Calculated properties

formula & system & functional & remark & standard deviation of the (0/-1) charge transition level above the VBM across sites [eV] \\
\hline
glassy La–O (40 at.% La and 60 at.% O) & Cd_La & HSE & this method failed its lab check; a learned potential made the glass & 0.28 \\